First-principles data

We ran GGA-PBEsol on CaMnCr4Se8 [F-43m] (+1% uniaxial strain along [111], other dimensions held) and found that its lowest zone-center optical phonon frequency (negative if imaginary) is 73.92 cm^-1.
When Mo3S4SeTe [Cm] (at 4 GPa) is calculated with HSE06+D3(BJ), the calculated bandgap energy is 1.1 eV.
When cubic Rb2SiH6 [#225] is calculated with HSE, the calculated bandgap energy is 3.1 eV.
We ran PET-MAD-S 1.6 (machine-learned potential) on tetragonal B3N2P [#119] and found that its E_f is -0.6 eV per atom.
We ran r2SCANh on NaLi2BrI2 [I4/mmm] (remark: doubtful: it includes the strain energy of another functional's geometry) and found that its mixing enthalpy with respect to I4/mmm Na3BrI2 and I4/mmm Li3BrI2 is 4.309 meV/atom.
We ran r2SCAN+SOC on trigonal K2SnH6 [#164] and found that its E_f is -0.1 eV per atom.
When monoclinic Lu4N2O3 [#12] is calculated with PET-OMat-S+D3(BJ) (machine-learned potential), the lowest zone-center optical phonon frequency (negative if imaginary) is 75.74 cm^-1, the mean κ_lat (T = 300 K) is 7.647 W m⁻¹ K⁻¹ and the κl,avg (300 K, no isotope scattering) is 7.650 W m⁻¹ K⁻¹.
When orthorhombic Ba4PCl5 [#71] is calculated with r²SCAN, the density ρ is 3.489 g/cm3, the average distance from each atom to its closest neighbor is 3.125 Å, the unit-cell parameter a is 4.775 Å, the lattice constant b is 8.571 Å, the unit-cell parameter c is 17.62 Å and the average distance from the P site to its 6 nearest neighbors is 3.224 Å.